Calculated properties

In experiments on PtCo (CuAuI type, P4/mmm) at ambient pressure, the ordered moment is 1.6 μB (for Co, atomically ordered). With DFT-PBEsol, we obtain for rhombohedral PtCo (space group #166) (under 4 GPa pressure) an electronic density of states near the Fermi level (within about 0.2 eV) of 0.980 states/eV per atom, a mean Fermi speed of 4.181 10⁵ m/s, a spin polarisation near the Fermi level of -64.18 %, a largest atomic spin magnetic moment of 1.915 μ_B and a relative enthalpy ΔH vs. the P-6m2 polymorph of -1.41 meV atom⁻¹.
Calculations on cubic SnTi3 (space group #221) (+1.5% [001] uniaxial strain) with DFT-PBEsol yield an electronic density of states near the Fermi level (within about 0.2 eV) of 1.364 states/eV per atom, a mean Fermi speed of 1.925 10⁵ m/s, an E(ε) − E(0) of 0.229 meV atom⁻¹ and a σ (uniaxial, tension positive) of 0.343 GPa.
With DFT (r2SCAN), we obtain for orthorhombic Nb3HfN4 (space group #44) (+3% biaxial strain parallel to (100), zero out-of-plane strain) an electronic density of states near the Fermi level (within about 0.2 eV) of 0.360 states/eV per atom, an E(ε) − E(0) of 42.67 meV atom⁻¹ and a mean biaxial stress (tension positive) of 19.85 GPa.
Experiment gives V (Im-3m) a melting point of 1910 °C (cubic). Calculations on cubic vanadium metal (space group #229) with DFT-PBEsol yield an electronic density of states near the Fermi level (within about 0.2 eV) of 1.709 states/eV per atom, a mean Fermi speed of 4.091 10⁵ m/s and a melting point of 2222 K.
Calculations on trigonal CuCd2MgS4 (space group #156) with DFT-PBEsol yield an electronic density of states near the Fermi level (within about 0.2 eV) of 0.403 states/eV per atom.
Calculations on trigonal ReWSTe3 (space group #156) with revPBE yield an electronic density of states near the Fermi level (within about 0.2 eV) of 0.505 states/eV per atom.
Calculations on tetragonal SnPbBa2O6 (space group #123) (+1% equibiaxial strain in (001)) with DFT (LDA) (remark: doubtful) yield an electronic density of states near the Fermi level (within about 0.2 eV) of 0.085 states/eV per atom.
Calculations on HfV2Si3 (space group Cmmm) with LAK yield an electronic density of states near the Fermi level (within about 0.2 eV) of 0.533 states/eV per atom.
Calculations on hexagonal AlHf (space group #187) (at the lattice parameters of TiAl) with DFT-PBE yield an electronic density of states near the Fermi level (within about 0.2 eV) of 0.955 states/eV per atom and a mean Fermi speed of 4.136 10⁵ m/s.
Calculations on V2Ni (space group Fm-3m) (at 3 GPa) with DFT (LDA) yield an electronic density of states near the Fermi level (within about 0.2 eV) of 1.711 states/eV per atom and a mean Fermi speed of 2.602 10⁵ m/s.
Calculations on orthorhombic Ni4Co2FeMn (space group #25) with rSCAN yield an electronic density of states near the Fermi level (within about 0.2 eV) of 0.639 states/eV per atom, a spin polarisation near the Fermi level of -52.95 % and a largest atomic spin magnetic moment of 3.382 μ_B.
Calculations on simple cubic elemental bismuth with AM05 yield an electronic density of states near the Fermi level (within about 0.2 eV) of 0.566 states/eV per atom and a mean Fermi speed of 16.35 10⁵ m/s.